DFT results

| Formula | System | Theory | A(¹³C) principal value (smallest in magnitude) [MHz] | Principal ¹³C hyperfine coupling constant of intermediate magnitude [MHz] | A(¹³C) principal value (largest in magnitude) [MHz] | Core polarisation term of the ¹³C isotropic HFCC [MHz] |
|---|---|---|---|---|---|---|
| 4H-SiC | As–vacancy defect pair (AsSi–VSi), 4H polytype, charge -2, spin 1/2, on the quasi-cubic site of Si and the quasi-cubic site of Si, about C1 symmetry, nucleus: C with 3 Si at 1.78 Å, 3.38 Å from the atom with the most spin | HSE06 | 10.5 | 10.6 | 38.1 | -10.3 |